Computed values

Compound  Space group  System  Theory  Result
tetragonal potassium lanthanum hafnium oxide KLaHf2O6  P4/mmm  at a pressure of 1.5 GPa  MACE-MPA-0+D3(BJ) (machine-learned potential)  lowest Γ-point phonon frequency excluding acoustic modes (imaginary reported as negative) -49.55 cm-1
orthorhombic tantalum niobium phosphide TaNb2P3  Immm  -  LDA  density of states within about 0.2 eV of the Fermi energy 0.634 states/eV per atom
monoclinic TiPtS2Se2  C2/m  lattice parameters set to SnPtS2Se2 values  optB88-vdW  density of states within about 0.2 eV of the Fermi energy 0.333 states/eV per atom
hexagonal RbPb2PBr2  P-6m2  -2% isotropic strain within the (0001) plane  PET-MAD-S 1.6 (machine-learned potential)  lowest Γ-point phonon frequency excluding acoustic modes (imaginary reported as negative) 36.56 cm-1
GeGa2Te4  I-4m2  -  GGA-PBE  mean atomic volume 28.0 Å³ per atom
monoclinic indium gallium antimonide In2GaSb3  Pm  +1.5% axial strain in the [001] direction  PET-OMat-S (machine-learned potential)  mean atomic volume 34.6 Å³ per atom
tetragonal MnFeNi6 intermetallic  P4/mmm  +2% axial strain in the [001] direction  LDA  density of states within about 0.2 eV of the Fermi energy 0.918 states/eV per atom; electron spin polarization in an energy window around EF -12.48 %; largest atomic spin magnetic moment 2.961 μB; E_strain 2.479 meV/atom; σ (uniaxial, tension positive) 3.925 GPa
monoclinic ordered As2S1.5Te1.5  C2/m  -  PBE+D3(BJ)  enthalpy of formation -0.05 eV/atom